{"compound": "vanadium oxymonochloride (VOCl)", "space_group": "Pmmn", "method": "SevenNet-0+D3(BJ) (machine-learned potential)", "minimum optical phonon frequency ω_min at the Γ point (imaginary modes negative) [1/cm]": 63.38}
{"compound": "Ga3InSb4", "space_group": "Cm", "method": "revPBE+D3(BJ)", "remark": "doubtful: it includes the strain energy of another functional's geometry", "ΔEf [eV/atom]": -0.03}
{"compound": "GeSi5N8", "space_group": "Pm", "system": "-3% biaxial strain in the (010) plane", "method": "r²SCAN", "computed Eg [eV]": 4.32}
{"compound": "Zn2AsBr", "space_group": "R3m", "system": "+2.25% shear strain between [0001] and [1-100]", "method": "optB88-vdW", "minimum optical phonon frequency ω_min at the Γ point (imaginary modes negative) [1/cm]": 50.62}
{"compound": "Fe3Ni3Si2", "space_group": "Pmmm", "system": "+1% biaxial strain in the (100) plane", "method": "LDA", "magnetic moment per atom [μB per atom]": 0.77}
{"compound": "KMgP", "space_group": "P4/nmm", "method": "LAK", "volume per atom [Å^3/atom]": 24.6}
{"compound": "Mo3CrN4", "space_group": "P2/m", "method": "PET-OMat-S (machine-learned potential)", "bulk modulus B0 [GPa]": 326}
{"compound": "CsLaAl2Ge2", "space_group": "Pmm2", "method": "GGA-PBE", "volume per atom [Å^3/atom]": 28.0}
{"compound": "PtPdAuCd", "space_group": "P2/m", "system": "-1.5% biaxial strain in the (001) plane", "method": "GGA-PBEsol", "volume per atom [Å^3/atom]": 15.9}
{"compound": "CuCd2ZnO4", "space_group": "P3m1", "method": "GGA-PBEsol", "volumetric mass density [g/cc]": 6.368, "avg. NN distance rNN [angstrom]": 2.034, "a [angstrom]": 3.354, "c [angstrom]": 11.18, "avg. NN distance at the Cu site (4 neighbors) [angstrom]": 1.979}
{"compound": "CaMg2Sb2", "space_group": "P-3m1", "system": "on the lattice of CaMg2Bi2", "method": "GGA-PBEsol", "bulk modulus B0 [GPa]": 34}
{"compound": "disodium peroxide (NaO)", "space_group": "P4_2/mmc", "expt.": "Na2O2 (P-62m): formation enthalpy -510.9 kJ/mol (298 K)", "method": "MACE-MPA-0 (machine-learned potential)", "ΔEf [eV/atom]": -0.81}
{"compound": "C14 NbFe2", "method": "GGA-PBE", "density of electronic states g(E) within roughly 0.4 eV on either side of the Fermi level [states/eV per atom]": 1.375, "spin polarization near the Fermi level [%]": -5.65, "largest single-site spin moment (m_max) [μB]": 1.490}
{"compound": "ScNbGa2Sb2", "space_group": "Amm2", "system": "+2.4% biaxial strain in the (001) plane", "method": "GGA-PBE", "computed Eg [eV]": 0.00}
{"compound": "rutile GeO2", "space_group": "P42/mnm", "system": "+1.12% shear strain between [110] and [001]", "expt.": "unstrained GeO2 (rutile, P42/mnm): band gap 4.68 eV", "method": "HSE06@PBE", "computed Eg [eV]": 3.43}
{"compound": "chalcopyrite CuGaSe2", "space_group": "I-42d", "system": "at 6 GPa", "method": "GGA-PBEsol", "relative volume change [%]": -6.785}